RPBE//rev-vdW-DF2 run on MoOCl4* → MoOCl3* + Cl* on Mo(110) precovered with 10.7 O/nm², simulation cell of 1.12 nm² in the surface plane (remark: the layer has a lower arrangement that the search missed; the barrier may be far too high, as the path may not begin at the reactant's lowest pose; the layer rearranges into a higher form than its reference, and a lower one may exist; a lower path, on which other bonds change too, may exist; the clean surface's value is doubtful) finished: ETS(covered) − ETS(clean), both relative to the gas phase = 3.84 eV
rev-vdW-DF2 run on the reaction Ru(PhEt)(chd)* → Ru(PhEt)* + chd* on Ru(0001) precovered with 7.5 NH per nm², 1.59 nm² cell, PhEt: ethylbenzene, chd: 1,3-cyclohexadiene (remark: this method missed its lab check on clean surfaces' barriers; the clean surface's value is doubtful; DFT didn't follow the whole path; it binds differently on the clean surface) finished: ETS(covered) − ETS(clean), both relative to the gas phase = 1.37 eV
RPBE//rev-vdW-DF2 run on the reaction MoO2Br2* → MoO2Br* + Br* on Si-terminated tetragonal MoSi2(112) precovered with 12.1 O per nm², 1.24 nm² cell (remark: the layer has a lower arrangement that the search missed; the surface itself rearranges; the layer rearranges into a higher form than its reference, and a lower one may exist; may include a further rebuilding of the surface; it binds differently on the clean surface) finished: ETS(covered) − ETS(clean), both relative to the gas phase = 3.78 eV
optB88-vdW//rev-vdW-DF2 run on reaction Rh(acac)(cod)* → Rh(cyclo[CH2CH2CHCHCH2CHCHCH])(acac)* + H* on Rh(111) precovered with 5.1 H per nm², 1.57 nm² cell, acac: acetylacetonate, cod: 1,5-cyclooctadiene (remark: the same calculation in rev-vdW-DF2 missed its lab check on clean surfaces' barriers; it binds differently on the clean surface) finished: ETS(covered) − ETS(clean), both relative to the gas phase = 0.20 eV
RPBE//rev-vdW-DF2 run on H loss from adsorbed SiH3N(CH3)2 to give SiH2N(CH3)2* and H* on the Ni/Si termination of NiSi(111) after preadsorption of 1.7 CH2CHCH2/nm², simulation cell of 1.16 nm² in the surface plane (remark: it binds differently on the clean surface; the clean surface's value is doubtful) finished: ETS(covered) − ETS(clean), both relative to the gas phase = 0.38 eV
r²SCAN+rVV10//rev-vdW-DF2 run on elementary step SiHCl3* → SiCl3* + H* on CoSi(100) (Co/Si termination, O precoverage 7.7 nm⁻²), simulation cell of 1.17 nm² in the surface plane (remark: the same calculation in rev-vdW-DF2 missed its lab check on clean surfaces' barriers; the layer has a lower arrangement that the search missed; the surface itself rearranges; the energy of spin polarization is rev-vdW-DF2's; counts from the reactant's rearranged layer; the barrier may be too low, as DFT didn't follow the whole path; the slab's lower magnetic state isn't used; it binds differently on the clean surface; the clean surface's value is doubtful) finished: ETS(covered) − ETS(clean), both relative to the gas phase = 0.60 eV
RPBE//rev-vdW-DF2 run on reaction Ir(EtCp)(cod)* + O* → Ir(cod)* + cyclo[C(CH2CH3)(O)CHCHCHCH]* on Ir(111) precovered with 5.0 O per nm², 1.61 nm² cell, cod: 1,5-cyclooctadiene (remark: only an estimate, as no saddle converged; the clean surface's cell may differ in width; DFT didn't follow the whole path; the clean surface's value is doubtful) finished: ETS(covered) − ETS(clean), both relative to the gas phase = 1.66 eV
optB88-vdW//rev-vdW-DF2 run on the reaction Ti(N(CH3)2)4* → Ti(N(CH3)2)3* + N(CH3)2* on Si-terminated C54-TiSi2(111) precovered with 8.8 Cl per nm², 1.82 nm² cell (remark: the same calculation in rev-vdW-DF2 missed its lab check on clean surfaces' barriers; the surface itself rearranges; the layer rearranges into a higher form than its reference, and a lower one may exist; may include a further rebuilding of the surface; the clean surface was searched harder than the layer; only an estimate, as no saddle converged; it binds differently on the clean surface) finished: ETS(covered) − ETS(clean), both relative to the gas phase = 1.24 eV